{"compound": "hexagonal CuCoS₂", "space_group": "P-6m2, No. 187", "method": "PBE", "density of states within about 0.4 eV of the Fermi level [states/eV per atom]": 0.717, "spin polarisation near the Fermi level [%]": -41.62, "largest spin moment on one atom [μB]": 1.581}
{"compound": "colquiriite-type LiCaCrF₆", "system": "spins ferromagnetic", "method": "PBE", "remark": "doubtful: it includes the strain energy of another functional's geometry", "formation energy [eV/atom]": -3.2}